Simulation summary

With PBEsol, we obtain for willemite-II Si3N4 in I-43d (-1.5% biaxial strain in the (001) plane, other dimensions held) a mean distance to the nearest neighbour of 1.730 Å, a shortest distance from Si to its first shell of neighbours of 1.730 Å and a longest distance from Si to its first shell of neighbours of 1.732 Å.
With PBE, we obtain for cubic MoLaMgTlO₆ in F4̄3m (cell parameters taken from KMgLaMoO₆) a mean distance to the nearest neighbour of 2.113 Å and a mean distance from the Tl site to its 12 nearest neighbours of 2.810 Å.
Calculations on tetragonal indium gallium phosphide InGaP₂ in P4̄m2 (cell parameters taken from InGaAs₂) with PBE yield a mean distance to the nearest neighbour of 2.555 Å and a mean distance from the P site to its 4 nearest neighbours of 2.588 Å.
Calculations on cubic magnesium zinc gallium oxide MgZnGa₄O₈ in F4̄3m (cell parameters taken from MgZnAl₄O₈) with PBEsol yield a mean distance to the nearest neighbour of 1.910 Å and a mean distance from the Ga site to its 6 nearest neighbours of 1.947 Å.